First-principles data

Compound & Case & Theory & Remark & Result \\
\hline
the aqueous cleavage of the Si-H bond of Si(SiH3)(OH)2-H (a cluster model of silicon) by HF with H3O⁺ & 3 further explicit waters, etchant at 1 mol/L, its parts already together, associative path & DLPNO-CCSD(T)/CBS//B3LYP-D4 plus ωB97M-V/SMD solvation & this method missed its lab check & free energy of the pre-reaction complex with respect to the isolated reactants at 25 °C 22.9 kJ mol⁻¹; relative Gibbs free energy of TS1 (Si-F bond forming and 3 H transfers, 25 °C, separated reactants set to zero) 59.3 kJ mol⁻¹; relative Gibbs energy of the intermediate adduct (25 °C, separated reactants taken as zero) 7.9 kJ mol⁻¹; Gibbs free energy of TS2 (Si–H cleavage and 2 H transfers) relative to the separated reactants at 25 °C 72.9 kJ mol⁻¹; ΔG of the product complex vs. separated reactants (25 °C) -93.1 kJ mol⁻¹ \\
silicon native-oxide cluster Si(OSiH$_3$)(SiH$_3$)$_2$-H: hydrolytic Si-H cleavage by water assisted by H$_3$PO$_4$ in aqueous solution & 1 M etchant, 3 more waters treated explicitly, associative channel & r2SCAN-D4/SMD//B3LYP-D4 & this method missed its lab check & free energy of the pre-reaction complex with respect to the isolated reactants at 25 °C 22.9 kJ mol⁻¹; first transition-state free energy referenced to the reactants at infinite separation (silicon–oxygen bond formation, 25 °C) 86.1 kJ mol⁻¹; free energy of intermediate 1 (adduct) at 25 °C with respect to the separated reactants 76.2 kJ mol⁻¹; ΔG of the second intermediate vs. separated reactants (adduct, 25 °C) 82.6 kJ mol⁻¹; Gibbs energy of the third transition state relative to the separated reactants (Si-H breaks and 2 H transfers, 25 °C) 84.7 kJ/mol; ΔG of the product complex vs. separated reactants (25 °C) -49.6 kJ mol⁻¹ \\